[r2SCAN] In3Ga3Al2Sb8 [Cm], Pb substituting for Ga (site 1 of 3), 1 in 9: a-axis length = 7.776 Å, b-axis length = 4.489 Å, c-axis length = 29.33 Å, mean distance between the dopant and its 4 nearest neighbours = 2.946 Å, relative change in volume per atom = 1.768 %
[HSE06+D3] monoclinic TiS2I2 [C2/m, #12]: calculated VBM–CBM gap = 1.68 eV
[r2SCAN+rVV10+SOC] monoclinic GaAl2N3(010) surface [Cc, #9], 4.7 Å slab: ionization potential = 5.49 eV
[PBEsol] orthorhombic Cs2HgClBr3 [Immm, #71]: heat of formation = -1.41 eV/atom
[r2SCAN+SOC] monoclinic WMo3P6As2 [Cm, #8], neutral tungsten on the arsenic site (next to 3 Mo and 1 P), 36-atom host supercell, chemical potentials taken from the elemental phases (remark: doubtful: it includes the strain energy of another functional's geometry): formation energy = 3.67 eV
[OFR2] CuAgHgSnTe4 [C2]: alloy formation enthalpy from the I-42m parent compounds Cu2HgSnTe4 and Ag2HgSnTe4 = -2.597 meV/atom
[HSE06] tetragonal In2GeSTe2 [I4mm, #107]: calculated VBM–CBM gap = 0.00 eV
[HSE06] monoclinic Mg2Zn4S3Se3 [Cm, #8], neutral sulfur monovacancy (site 1 of 3), 24-atom host supercell: calculated widest gap in the density of states around EF = 2.120 eV, calculated energy gap between occupied and unoccupied states = 2.120 eV
[HSEsol] monoclinic Ru3Pt4NiAl4 [Cm, #8], substitutional gold impurity at the platinum site (next to 3 Al and 5 Ru), 1-in-12 replacement: DOS within ~0.4 eV of EF = 0.465 states/eV per atom
[PET-OMAD-S+D3(BJ) (machine-learned potential)] InGa3Se3S, neutral selenium monovacancy (next to 1 Ga and 2 In) in a sheet, 32-atom host supercell, chemical potentials taken from the elemental phases: formation energy = 1.54 eV
[rVV10] hexagonal niobium diselenide [P6_3/mmc, #194], substitutional bromine impurity at the selenium site (site 2 of 2), 1-in-32 replacement (remark: doubtful: the cells may differ in a second way, such as a distortion that only some of them made, so their differences needn't come from the stated change): DOS within ~0.4 eV of EF = 0.600 states/eV per atom
[rev-vdW-DF2] monoclinic Pd2Au8Ag(110) surface [C2/m, #12], 7.8 Å slab (remark: doubtful: it includes the strain energy of another functional's geometry): surface energy = 1.43 J/m2
[rev-vdW-DF2] triclinic Re2SeTe3 [P-1, #2], 2D sheet, 2-layer slab: calculated smallest direct gap = 1.061 eV
[PBEsol] triclinic Ag3AuO6 [P1, #1]: electron effective mass m* = 0.90 mₑ
[PBEsol] Rh2AgZn3 [Cmmm], (010) surface, 6.3 Å film: DOS within ~0.2 eV of EF = 0.350 states/eV per atom
[r2SCAN] rhombohedral WSiC2 [R3m, #160], substitutional antimony impurity at the tungsten site (site 2 of 4), x_Sb = 6.25%: a-axis length = 3.124 Å, c-axis length = 66.18 Å, mean distance between the dopant and its 4 nearest neighbours = 2.211 Å, relative change in volume per atom = 0.786 %